{"compound": "low-density a-InGaZnO4 (ρ = 5.24 g/cm³)", "system": "Zn atom (with a share of the trapped electrons; neighbours O at 1.95, 1.97 and 1.99 Å; nearest metal Ga at 2.44 Å; 1.52 Å from the defect) at an O vacancy (charge 0; the missing O was bonded to 2 Ga and 1 Zn; nearest metals Zn at 1.5 Å, Ga at 1.5 Å, Ga at 2.6 Å, In at 3.3 Å and In at 3.8 Å)", "method": "HSE06 on r2SCAN geometries", "remark": "such values missed their lab check; a learned potential made the glass; includes a lasting rearrangement of the glass", "quadrupole coupling C_Q of ⁶⁷Zn [MHz]": 6.7, "field-gradient asymmetry η": 0.53}